Simulation summary

## Hf2MoRu(110) (P4/mmm), 4.6-Å-thick slab
r²SCAN+SOC results
electron work function: 3.9 eV